{"compound": "a single W adatom on Cu(111) with Ga in a quarter of its top layer", "method": "r²SCAN+rVV10", "remark": "functionals disagree on its spin; the added element's arrangement is assumed", "energy change on exchange with a surface atom [eV]": -2.068}
{"compound": "B-tantalum pentoxide", "system": "palladium substituting for tantalum (Pd_Ta)", "method": "r²SCAN with HSE06 band edges", "remark": "such peaks were too low in GaN", "emission peak if radiative (hole capture at charge -2) [eV]": 1.77}
{"compound": "O vacancy near the interface of HfO2/SiO2 on Si(001) (model 2)", "system": "0.3 Å into the amorphous HfO2 from interface 3, the second interface of SiO2 with HfO2, at a site bonded to 3 Hf", "method": "HSE06", "remark": "one site in one model; one charge is only metastable; the defect moves or rebonds away from this site; not converged with the cell's size; a lower structure may be missing; this method missed its lab check", "transition level above valence band of Si (+2/+1) [eV]": 3.12, "transition level below conduction band of Si (+2/+1) [eV]": -1.99, "transition level above valence band of amorphous HfO2 (+2/+1) [eV]": 5.89, "transition level below conduction band of amorphous HfO2 (+2/+1) [eV]": -0.33, "transition level above valence band of amorphous SiO2 (+2/+1) [eV]": 6.70, "transition level below conduction band of amorphous SiO2 (+2/+1) [eV]": 0.77}
{"compound": "VSi₂ (vanadium disilicide)", "space_group": "P6₂22, no. 180", "system": "bromine interstitial (Brᵢ), Br takes a site of Si and pushes that atom out, under 1 bar each of HBr and H2, if no compound forms", "method": "r²SCAN+rVV10 on rescaled r²SCAN geometries", "remark": "not checked against measurements; the lowest interstitial has a host atom off its site, which may take a high barrier to reach; in the undisturbed crystal it would dissolve less, bind to vacancies much more strongly and perhaps move faster", "log10 of the solubility in Br atoms per host atom (100 °C)": -119.0, "log10 of the solubility in Br atoms per host atom (400 °C)": -68.3, "log10 of the solubility in Br atoms per host atom (800 °C)": -44.6}
{"compound": "product complex of the gas-phase ligand exchange Ir(cod)Cp + Al(CH3)3 → Ir(CH3)(cod) + Al(CH3)2Cp", "system": "singlet; cod: 1,5-cyclooctadiene", "method": "ωB97X-D3(BJ)", "Ir-C distance (bond that the reaction breaks) [Å]": 2.29, "Ir-C Mayer bond order (bond that the reaction breaks)": 0.85, "Al-C distance (bond that the reaction breaks) [Å]": 2.89, "Al-C Mayer bond order (bond that the reaction breaks)": 0.09, "Ir-C distance (bond that the reaction forms) [Å]": 2.08, "Ir-C Mayer bond order (bond that the reaction forms)": 1.02}
{"compound": "anatase TiO2", "space_group": "I41/amd", "system": "Bi on Ti's site, charge 0, spin 1/2, about D2d symmetry, nucleus: Bi with 6 O at 2.11 to 2.18 Å, part of the defect and with the most spin", "method": "HSE06", "remark": "this charge is never the stable one", "net spin on the atom (in its Voronoi cell) [electrons]": 0.224, "net s spin on the atom (in its PAW sphere) [electrons]": 0.257, "net p spin on the atom (in its PAW sphere) [electrons]": -0.025, "net d spin on the atom (in its PAW sphere) [electrons]": -0.002}
{"compound": "4H-silicon carbide", "system": "beryllium-scandium pair (Be_Si–Sc_Si), 4H polytype, charge 0, spin 1/2, on the quasi-cubic site of Si and the quasi-cubic site of Si, about C1 symmetry, nucleus: C with 1 C at 1.50 Å, 2 Si at 1.90 to 1.91 Å and 1 Be at 1.91 Å, with the most spin", "method": "DD-PBE0 on HSE06 geometries", "isotropic ¹³C hyperfine coupling a [MHz]": 15.4, "axial ¹³C hyperfine coupling b (A∥ = a + 2b) [MHz]": 23.8, "net spin on the atom (in its Voronoi cell) [electrons]": 0.247}
{"compound": "cubic diamond (carbon)", "system": "substitutional hafnium (Hf_C), charge -1, spin 1/2, about D2d symmetry, nucleus: C with 4 C at 1.51 to 1.54 Å, 5.07 Å from the atom with the most spin, mean of 8 alike", "method": "DD-PBE0 on HSE06 geometries", "isotropic ¹³C hyperfine coupling a [MHz]": 5.76, "axial ¹³C hyperfine coupling b (A∥ = a + 2b) [MHz]": -0.05, "net spin on the atom (in its Voronoi cell) [electrons]": 0.002}
{"compound": "CsCl-type RuSi(110) slab with one Pd-for-Si substitution 2.1 Å below its Ru/Si-terminated surface", "method": "rev-vdW-DF2", "remark": "this method missed its lab check on pure metals", "substitution energy (Pd taken from solid Pd, Si returned to solid Si) [eV]": 2.13, "segregation energy (from the like site 4.2 Å deep, negative if this site is favored) [eV]": -0.12}
{"compound": "oxidative addition reaction Co(CO)₂(NO) + HBr → CoHBr(CO)₂(NO) in the gas phase", "method": "r²SCAN-D4//ωB97X-D3(BJ)", "remark": "the same calculation in ωB97M-V missed its lab check on transition metals' reaction enthalpies; spin-contaminated; the path may end in a higher isomer of the product", "reaction enthalpy at 298 K [kJ/mol]": -65.3}
{"compound": "the reaction CH3NH2* → CH3* + NH2* on Al-terminated NiAl(100)", "method": "RPBE//rev-vdW-DF2", "activation barrier from the adsorbed reactant [eV]": 1.88, "energy of the transition state relative to the gas-phase reactant [eV]": 0.94}
{"compound": "TaCl5 adsorbed on bare wurtzite ZnO(10-10)", "system": "coverage 0.75 per nm², intact", "method": "r²SCAN+rVV10", "remark": "at best metastable, as a reacted form is lower in r2SCAN+rVV10; a bond of the surface opens", "shortest bond from adsorbate Cl to surface Zn [Å]": 2.23, "shortest bond from adsorbate Ta to surface O [Å]": 1.88, "largest change in Ta-Cl bond length on adsorption [Å]": 0.380}
{"compound": "the reaction MoOCl4* + Si* → MoOCl3* + SiCl* on Mo(321) precovered with 5.4 Si per nm²", "system": "1.11 nm² cell", "method": "rev-vdW-DF2", "remark": "this method missed its lab check on clean surfaces' barriers; only an estimate, as no saddle converged; the clean surface's value is doubtful; the top lies below the separated reactants or products", "energy of the transition state less that on the clean surface, both relative to the gas [eV]": 3.23}
{"compound": "bare, unpassivated (110) InAs", "system": "S atom (in SH; bonded to H, and to In of the surface) of the adsorbed product of the step H2S → SH* + H* (H2S dissociates at a bond to H), coverage 0.64 per nm²", "method": "PBEsol ΔSCF on r²SCAN+rVV10 geometries", "remark": "its lab check passed, but had no case like this; the product may have lower forms", "core-level S 2p3/2 binding energy (from the vacuum level of the adsorbate-free surface, calibrated to one measured line) [eV]": 166.07}
{"compound": "α-cristobalite SiO2(101) with 2.4 OSiMe3 and 2.4 OH per nm²", "system": "C atom (in a molecule with no bond to the surface; bonded to 3 H and C; one of 6 alike) of intact adsorbed Mo(NtBu)2(NMe2)2, coverage 0.61 per nm²", "method": "PBEsol ΔSCF on r²SCAN+rVV10 geometries", "remark": "its lab check passed, but had no case like this; one of several forms of this termination", "core-level C 1s binding energy (from the vacuum level of the adsorbate-free surface, calibrated to one measured line) [eV]": 289.28}
{"compound": "bare a-Al₂O₃", "system": "etch step *AlF2 + HF(g) → *AlF2-F + H (on 1 O), where F is shared with Al (HF splitting its H-F bond; once the site has reacted with 2 HF), at a site with one Al that starts bonded to F at 1.67, F at 1.75, O at 1.87, O at 1.89 and O at 1.94 Å, 1.11 nm² cell", "method": "RPBE//r²SCAN+rVV10", "remark": "not checked against measurements; one patch of a glass that a learned potential made; other bonds change too; the product isn't quite the equation's", "reaction energy (from the separated reactants to the product) [eV]": -0.64}
{"compound": "amorphous HfO₂ bearing 6.7 OH groups per square nanometer", "system": "C atom (in C12H29N3Ta; bonded to N and 3 C) of the adsorbed product of the step O-H* + Ta(NtBu)(NEt2)3 → O-Ta(NtBu)(NEt2)2* + HNEt2, coverage 0.84 per nm²", "method": "r²SCAN+rVV10", "remark": "one small patch, and a learned potential made the glass; the product may have lower forms", "bond length C-N [Å]": 1.44, "shortest bond length C-C [Å]": 1.53, "longest bond length C-C [Å]": 1.54, "height above the adsorbate-free surface's top heavy atom [Å]": 0.3}
{"compound": "O monovacancy near the interface of Al₂O₃-capped, In-terminated InP(001)", "system": "0.1 Å into the amorphous Al2O3 from interface 1, the upper cation-terminated (001) face of InP against Al2O3, total charge 0, reaction: the O vacancy + H2 → 2 H on its cations", "method": "RPBE", "remark": "one path at one site in one model; not checked against measurements", "forward barrier [eV]": 0.95}
{"compound": "interstitial O near the SiO₂ interfaces with the +c and −c polar faces of 4H-SiC (interface model 3)", "system": "4.6 Å into the 4H-SiC from interface 1, the Si face, (0001), of 4H-SiC against SiO2, bonded to 1 C + 1 Si at charge 0, bonded to 3 Si at charge -2", "method": "HSE06", "remark": "one site in one model", "net spin moment (charge state -2) [μB]": 0.00, "length of the O atom's shortest bond, to Si (charge state -2) [Å]": 1.717, "intrinsic atomic orbital (IAO) charge of the O atom (charge state -2) [e]": -0.97}
{"compound": "wurtzite AlN", "space_group": "P63mc", "system": "Zr on Al's site next to interstitial N, charge +1, C1 but nearly Cs symmetry, local vibrational mode: the only one, mainly a stretch of N-N", "method": "PBEsol at r²SCAN's lattice", "remark": "the structure changed as it relaxed", "harmonic wavenumber [cm-1]": 1275}
{"compound": "GaN (gallium nitride)", "system": "aluminum-lithium pair (Al_Ga–Li_Ga), charge 0, spin 1, about C1 symmetry, nucleus: Ga with 4 N at 1.93 to 1.95 Å, 1.95 Å from the atom with the most spin, the lower in isotropic coupling's size of 2 such", "method": "r²SCAN on HSE06 geometries", "remark": "the isotropic part lacks core polarization; in a test radical the isotropic part was over 25% off the all-electron value", "isotropic ⁶⁹Ga hyperfine coupling a [MHz]": -48.8, "axial ⁶⁹Ga hyperfine coupling b (A∥ = a + 2b) [MHz]": -0.59}
{"compound": "Ge(110) with a single hydrogen atom chemisorbed on each first-layer germanium atom", "system": "etch step (*Ge)(*GeH)GeF2 + H2O(g) → (*Ge)GeF2(OH) + *GeH2 (H2O breaking the Ge-Ge chain bond; once the site has reacted with 1 HF), 1.36 nm² cell", "method": "transition-state theory on r²SCAN+rVV10", "remark": "this method missed its lab check on barriers", "log10 of the rate of crossing the barrier in s⁻¹ (from the gas at 1 Torr, per free site, 25 °C)": -17.1, "log10 of the rate of crossing the barrier in s⁻¹ (from the gas at 1 Torr, per free site, 250 °C)": -9.0, "log10 of the rate of crossing the barrier in s⁻¹ (from the gas at 1 Torr, per free site, 600 °C)": -4.5, "log10 of the rate constant of crossing the barrier in s⁻¹ (from the adsorbed state, 25 °C)": -12.1, "log10 of the rate constant of crossing the barrier in s⁻¹ (from the adsorbed state, 250 °C)": -2.1, "log10 of the rate constant of crossing the barrier in s⁻¹ (from the adsorbed state, 600 °C)": 3.2}
{"compound": "gas-phase ligand exchange PtH(CH₃)(cod) + AlH₃ → PtH₂(cod) + AlH₂(CH₃)", "system": "cod: 1,5-cyclooctadiene", "method": "transition-state theory with Eckart tunneling on r²SCAN-D4//ωB97X-D3(BJ)", "remark": "not checked against measurements; in ωB97M-V at 300 °C it's limited by collisions, so only an upper bound; one step's saddle wasn't found in DFT; overstated, as the saddle lies below the reactants", "log10 of the rate constant in cm³ molecule⁻¹ s⁻¹ (100 °C, high-pressure limit)": -9.4, "log10 of the rate constant in cm³ molecule⁻¹ s⁻¹ (200 °C, high-pressure limit)": -9.3, "log10 of the rate constant in cm³ molecule⁻¹ s⁻¹ (300 °C, high-pressure limit)": -9.4, "log10 of the rate constant in cm³ molecule⁻¹ s⁻¹ (400 °C, high-pressure limit)": -9.7}
{"compound": "MoP (molybdenum phosphide)", "space_group": "P-6m2, no. 187", "system": "beryllium diffusing interstitially", "method": "RPBE on r²SCAN geometries", "remark": "not checked against measurements", "migration barrier (along [001]) [eV]": 1.86, "upper bound on the migration barrier (in all three dimensions) [eV]": 3.27, "solution energy at the highest saddle (against bulk Be) [eV]": 3.10}
{"compound": "Al(CH₃CH(CH₂)CH₃)2Cl(ads) on aluminum/ruthenium-terminated RuAl(110)", "method": "r²SCAN+rVV10//rev-vdW-DF2", "remark": "the same calculation in rev-vdW-DF2 missed its lab check on binding energies; the slab's lower magnetic state isn't used", "harmonic free energy of adsorption at 10 Pa (200 °C) [eV]": -1.46, "harmonic free energy of adsorption at 10 Pa (300 °C) [eV]": -1.14, "harmonic free energy of adsorption at 10 Pa (400 °C) [eV]": -0.82}
{"compound": "amorphous HfF₄ (a-HfF₄)", "system": "reaction Hf(NMe2)3* + F* + Ga(NMe2)3(g) → Hf(NMe2)4* + GaF(NMe2)2(g) at a top Hf atom (originally bonded to 6 F), 1.39 nm² cell", "method": "r²SCAN+rVV10", "remark": "not checked against measurements; a state may be metastable; one site of one small amorphous model", "reaction energy of the ligand's uptake [eV]": 1.47}
{"compound": "RuO₂/o-Hf₀.₅Zr₀.₅O₂/RuO₂ stack in short circuit ((001)-oriented Pca2_1 film, O-terminated (100) electrodes)", "system": "8 cation planes thick, ordered alloy, rutile RuO2 strained to fit the film, abrupt single-domain model, polarization counted from cubic fluorite, with 1/2 O removed and 1/2 F added for each outermost cation at its top interface, at the top electrode", "method": "PBEsol on r²SCAN+rVV10 geometries", "remark": "the same calculation in r2SCAN+rVV10 missed its lab check; an electrode reconstructed; sensitive to spin; includes any change in the interface's bonding", "change in the electron barrier on polarization switching (pointing away from the electrode minus toward it) [eV]": 0.83}
{"compound": "β-Ga2O3", "space_group": "C2/m", "system": "Li on Ga's site next to N on O's site, charge +1, spin 1, on the Ga site with 4 O at a mean 1.84 Å and the O site with 3 Ga at a mean 1.91 Å, about C1 symmetry, nucleus: N with 1 O at 1.27 Å, 1 Ga at 2.20 Å and 1 Li at 2.36 Å, part of the defect and with the most spin", "method": "HSE06", "net p spin on the atom (in its PAW sphere) [electrons]": 0.963}
{"compound": "TiF₃-NHTi(OH)₃ + H₃PO₄ reaction in water (Ti–N cleavage, cluster model of an oxidized Ti nitride surface)", "system": "3 further explicit waters, etchant at 1 mol/L, a path on which the metal first binds the new group", "method": "PBE0-D3(BJ)/SMD//B3LYP-D4", "remark": "this method missed its lab check; no saddle was found, so a constrained structure stands in for it; includes the metal's uptake of water; the metal may hold too few waters; forms with a further bridge, which can be much lower, were left out", "Gibbs energy of the second transition state relative to the separated reactants (Ti-N breaks, 25 °C) [kJ/mol]": -55.3}
{"compound": "amorphous InGaZnO_x (In/Ga/Zn molar ratio 2/3/1)", "system": "O atom (bonded to 3 In and 1 Zn; 2.95 Å from the defect) at an O vacancy holding one H (charge +1; as H on metal; the missing O was bonded to 1 In and 2 Ga; nearest metals Ga at 1.6 Å, In at 2.5 Å, Ga at 2.8 Å, Ga at 2.8 Å and In at 3.2 Å)", "method": "r2SCAN", "remark": "not checked against measurements; a learned potential made the glass; includes a lasting rearrangement of the glass; without the cell's charged background, about 0.2 eV higher per unit of positive charge; with the core hole its sign may differ", "initial-state O 1s binding-energy shift (relative to its element's mean in the defect-free film) [eV]": -0.08, "initial-state O 1s binding-energy shift (relative to the same atom without the defect) [eV]": 0.07}
{"compound": "gaseous Si(OEt)", "system": "name: ethoxosilicon", "method": "G0W0@ωB97X-D3(BJ)//ωB97X-D3(BJ)", "remark": "not checked against measurements", "binding energy of occupied level 1 (counted from the highest, with levels of like energy grouped) [eV]": 6.8, "binding energy of occupied level 2 (counted from the highest, with levels of like energy grouped) [eV]": 10.7, "binding energy of occupied level 3 (counted from the highest, with levels of like energy grouped) [eV]": 11.4, "binding energy of occupied level 4 (counted from the highest, with levels of like energy grouped) [eV]": 11.7, "binding energy of occupied level 5 (counted from the highest, with levels of like energy grouped) [eV]": 12.4, "binding energy of occupied level 6 (counted from the highest, with levels of like energy grouped) [eV]": 12.7}
{"compound": "the reaction Ir(C2H4)2(Cp)* → Ir(cyclo[CCHCHCHCH])(C2H4)2* + H* on Ir(100)", "method": "harmonic transition-state theory on RPBE//rev-vdW-DF2", "log10 of the forward rate constant in s⁻¹ (200 °C)": 6.1, "log10 of the forward rate constant in s⁻¹ (300 °C)": 7.2, "log10 of the forward rate constant in s⁻¹ (400 °C)": 8.0, "log10 of the reaction probability per collision from the gas (300 °C)": -11.1}